DFT results

1. monoclinic Ge2N4Sn [Cc, monoclinic]: DFT-PBE (remark: doubtful) hole eff. mass (directional harmonic avg.) 1.516 mₑ
2. monoclinic BiGaSe2Te [Cm, monoclinic]: rev-vdW-DF2 (remark: doubtful: the gap is so narrow that the bands may be inverted) hole eff. mass (directional harmonic avg.) 0.241 mₑ
3. cubic F6K2Si [Fm-3m, cubic]: DFT-PBE (remark: doubtful) hole eff. mass (directional harmonic avg.) 6.406 mₑ
4. chalcopyrite MgSiAs2 [I-42d]: DFT-PBEsol hole eff. mass (directional harmonic avg.) 0.217 mₑ, polycrystalline shear modulus in the Voigt-Reuss-Hill approximation 27.03 GPa, Young's modulus (Voigt–Reuss–Hill average) 70.87 GPa, elastic modulus C11 99.45 GPa, elastic modulus C12 45.90 GPa